DFT results

compound  method  result
Si-terminated MoSi2(10-11) slab (hexagonal bulk structure) with MoO2I adsorbed  rev-vdW-DF2  zero-point energy change on adsorption 0.04 eV; net Bader charge on the adsorbate -1.77 e; work function change on adsorption (one adsorbate per 1.07 nm²) 0.04 eV; highest harmonic wavenumber of the adsorbate 620 cm-1
H2/Mo(110) adsorption system  rev-vdW-DF2  zero-point energy change on adsorption 0.08 eV; net Bader charge on the adsorbate -0.15 e; work function change on adsorption (one adsorbate per 1.12 nm²) -0.13 eV; highest harmonic wavenumber of the adsorbate 2545 cm-1